Formula & Symmetry & System & Method & Remark & Result \\
\hline
alpha-quartz silicon dioxide & P3$_{2}$21 & carbon incorporated on the oxygen sublattice (C$_\text{O}$), charge 0, spin 1, about C1 symmetry, nucleus: O with 2 Si at 1.60 to 1.61 Å, 2.77 Å from the atom with the most spin & DD-PBE0 on HSE06 geometries & - & isotropic ¹⁷O HFCC -5.35 MHz; ¹⁷O axial hyperfine parameter b with A∥ = a + 2b -1.49 MHz; eQV_zz/h at the ¹⁷O nucleus -5.13 MHz; Voronoi spin population of the atom 0.020 electrons \\
monoclinic HfO2 & P21/c & C on O's site, charge +3, spin 1/2, on the O site with 3 Hf at a mean 2.08 Å, about C1 symmetry, nucleus: O with 4 Hf at 2.07 to 2.30 Å, 4.16 Å from the atom with the most spin & r2SCAN on HSE06 geometries & in a test radical the isotropic part was over 25% off the all-electron value & isotropic ¹⁷O HFCC -6.94 MHz; ¹⁷O axial hyperfine parameter b with A∥ = a + 2b -2.23 MHz \\
alpha-Al2O3 & R-3c & La on Al's site, charge +1, spin 1/2, about C1 symmetry, nucleus: O with 4 Al at 1.84 to 1.99 Å, 2.75 Å from the atom with the most spin & HSE & - & isotropic ¹⁷O HFCC -3.93 MHz; ¹⁷O axial hyperfine parameter b with A∥ = a + 2b -4.52 MHz; eQV_zz/h at the ¹⁷O nucleus 2.25 MHz; asymmetry of the EFG tensor 0.59; Voronoi spin population of the atom 0.024 electrons; s-orbital spin population in the atom's PAW sphere 0.001 electrons \\
IGZO & P2/m & cobalt incorporated on the gallium sublattice (Co$_\text{Ga}$), Ga and Zn ordered in rows, charge +1, spin 3/2, about Cs symmetry, nucleus: O with 1 Ga at 1.93 Å, 1 Co at 1.96 Å and 2 Zn at 2.03 Å, 1.96 Å from the atom with the most spin & r2SCAN on HSE06 geometries & the ground state is unsure; in a test radical the isotropic part was over 25% off the all-electron value & isotropic ¹⁷O HFCC 0.28 MHz; ¹⁷O axial hyperfine parameter b with A∥ = a + 2b 2.75 MHz \\
baddeleyite (zirconium dioxide) & - & oxygen divacancy (V$_\text{O}$–V$_\text{O}$), charge +1, spin 1/2, on the O site with 4 Zr at a mean 2.21 Å and the O site with 3 Zr at a mean 2.09 Å, about C1 symmetry, nucleus: O with 4 Zr at 2.12 to 2.34 Å, 4.43 Å from the atom with the most spin & PBEsol on HSE06 geometries & - & isotropic ¹⁷O HFCC -5.08 MHz; ¹⁷O axial hyperfine parameter b with A∥ = a + 2b -3.72 MHz; eQV_zz/h at the ¹⁷O nucleus 0.53 MHz; Voronoi spin population of the atom 0.063 electrons \\